DFT results

When Ca on Ga's site next to Mn on Ga's site in wurtzite GaN in P63mc (charge 0, spin 3/2, about Cs symmetry, nucleus: Ga with 4 N at 1.92 to 1.97 Å, 3.23 Å from the atom with the most spin, mean of 2 alike) is calculated with DFT-HSE06 (remark: the sign means little, as η is near 1), the e²qQ/h for ⁶⁹Ga is 16.6 MHz and the quadrupole asymmetry parameter is 0.90.